GaMe3 adsorbed on α-cristobalite SiO2(101) with 4.9 F per nm², coverage 0.61 per nm², intact by r2SCAN+rVV10 => surface distortion energy 0.01 eV, adsorbate contribution to the deformation energy 0.01 eV, E_int between the deformed adsorbate and surface -0.48 eV, nonlocal dispersion component of E_ads -0.26 eV